Compound & Space group & Case & Method & Remark & Result & measured \\
\hline
Ti$_2$MoZr$_6$N$_3$ & C2/m & -1% uniaxial strain along [010] & HSE06 & - & atomic volume 16.6 A^3/atom & - \\
AgSc$_2$AsSe$_2$ & I-4m2 & - & PBEsol & - & lowest zone-center optical phonon frequency (negative if imaginary) 19.60 cm^-1; mean high-frequency relative permittivity 8.051; orientationally averaged refractive index in the long-wavelength limit 2.837 & - \\
HfTeSe & C2/m & +1.5% biaxial strain in the (100) plane & optB88-vdW & - & lowest zone-center optical phonon frequency (negative if imaginary) 47.50 cm^-1 & - \\
TaNbRu & I4mm & - & mBEEF & - & E$_{form}$ -0.27 eV per atom & - \\
ZrPtGe & P63mc & - & PET-OMAD-S (machine-learned potential) & without LO-TO splitting & top zone-centre optical mode 225 cm^-1 & - \\
ZrSnO$_4$ & I-4m2 & +0.8% biaxial strain in the (001) plane & rigid-ion Morse (force field) & without LO-TO splitting & top zone-centre optical mode 856 cm^-1 & - \\
C3Ge2Si & Imm2 & - & r²SCANh & - & computed energy band gap 1.20 eV & - \\
Y$_3$Sb$_2$Se & P-3m1 & - & HSE06 & - & computed energy band gap 0.00 eV & - \\
Ba5SnS6 & C2/m & - & PBEsol & - & VRH shear modulus G 25.30 GPa; Young's modulus (Voigt–Reuss–Hill average) 64.60 GPa; VRH Poisson's ratio 0.277; longitudinal sound speed in the polycrystalline material 4.251 km/s; transverse wave speed c$_T$ in a polycrystalline solid 2.362 km/s; θ$_D$^el 250.8 K & - \\
BaHfS$_3$ & Cmmm & - & r²SCAN+SOC & - & computed energy band gap 1.16 eV & - \\
MgCd$_2$ZnTe$_4$ & R3m & - & HSE06 & - & E$_{form}$ -0.70 eV per atom & - \\
alpha-Ti & P63/mmc & +1.5% biaxial strain in the (10-10) plane & PBEsol & - & c-axis lattice parameter 4.655 Å; volumetric mass density 4.680 g/cm^3; average nearest-neighbor distance 2.861 Å; smallest first-neighbour distance of titanium 2.861 Å; longest center-to-vertex distance in the Ti coordination polyhedron 2.946 Å; ε$_⊥$ (normal to the (10-10) plane) -1.431 % & unstrained Ti (α (hcp), P63/mmc): a = 2.95, c = 4.681 Å (XRD), density 4.508 g/cm³ (298 K) \\